PBEsol run on NiSi2, A step (close-packed, with a square microfacet) on the (111) surface, fluorite structure, unreconstructed, terrace ending in a whole Si-Ni-Si layer, one layer high, from the vicinal (112) surface with terraces 8.8 Å wide, second lowest-energy edge termination in PBEsol at midway chemical potentials, whose least coordinated atom is Si with 5 neighbours, with 1 more Si atom per period than the crystal and its terraces would have, mean over the Ni atoms with 7 neighbours within 2.80 Å finished: outward displacement from the bulk site (normal to the vicinal surface) = -0.06 Å, mean change in its bond lengths from the bulk = -0.6 %, centre of its occupied d states (relative to the Fermi level) = -3.19 eV
PBEsol run on Ru (P63/mmc, no. 194), step along [-12-10] on the (10-10) surface, 11-fold coordinated Ru atom (cutoff 3.15 Å) on the unreconstructed (30-31) vicinal surface, monolayer-high steps, 12.7 Å wide terraces with closely spaced top two planes, edge termination second lowest in PBEsol energy, with 6-fold coordinated Ru as its least coordinated atom finished: outward displacement from the bulk site (normal to the vicinal surface) = 0.00 Å, mean change in its bond lengths from the bulk = -1.3 %, centre of its occupied d states (relative to the Fermi level) = -3.38 eV
PBEsol run on AlRu (Pm-3m, no. 221), step along [010] on the Al-ended (100) surface, unreconstructed monolayer-high step on vicinal (301) with 8.9 Å wide terraces, edge termination favored by PBEsol at the midpoint of the chemical potential range, 6-fold Al as its least coordinated atom, 0.5 extra Al atoms per step repeat over bulk plus terraces, average for 13-fold coordinated Ru with a 3.09 Å bond cutoff finished: outward displacement from the bulk site (normal to the vicinal surface) = 0.04 Å, mean change in its bond lengths from the bulk = -0.5 %, centre of its occupied d states (relative to the Fermi level) = -2.34 eV
PBEsol run on Mo (Im-3m, no. 229), step along [01-1] (that of faces tilted towards (111)) on the (211) surface, 7-fold coordinated Mo atom (neighbors within 3.25 Å) on the stepped (433) surface with 6.3 Å wide terraces and unreconstructed single-layer steps finished: outward displacement from the bulk site (normal to the vicinal surface) = -0.27 Å, mean change in its bond lengths from the bulk = -4.6 %, centre of its occupied d states (relative to the Fermi level) = -2.08 eV
PBEsol run on AlNi (Pm-3m, no. 221), step along [1-10] on the (110) surface, vicinal (3 3 -1), terrace width = 8.6 Å, step height = 1 layer, unreconstructed, minimum-energy edge termination (PBEsol, midpoint μ), CN_min = 7 (Al), Al excess vs bulk + terraces = 0.5 atoms/period, site: Al with CN = 7, r_cut = 2.98 Å finished: outward displacement from the bulk site (normal to the vicinal surface) = -0.11 Å, mean change in its bond lengths from the bulk = -1.5 %
PBEsol run on NTi (Fm-3m, no. 225), B step (close-packed, with a triangular microfacet) on the N-ended (111) surface, stepped (221) surface, terraces 8.6 Å across, non-reconstructed one-layer step, edge termination of second-lowest PBEsol formation energy with chemical potentials halfway between their limits, most undercoordinated atom N (2 neighbors), N-enriched by 0.33 atoms per repeat length compared with bulk and terraces, values for the N with 4 neighbors inside a 2.53 Å radius finished: outward displacement from the bulk site (normal to the vicinal surface) = -0.19 Å, mean change in its bond lengths from the bulk = -4.7 %
PBEsol run on Cu (Fm-3m, no. 225), open step along [11-2] on the (111) surface, 8-fold coordinated Cu atom (neighbors within 3.03 Å) on the stepped (243) surface with 7.6 Å wide terraces and unreconstructed single-layer steps finished: outward displacement from the bulk site (normal to the vicinal surface) = -0.09 Å, mean change in its bond lengths from the bulk = -1.2 %, centre of its occupied d states (relative to the Fermi level) = -2.52 eV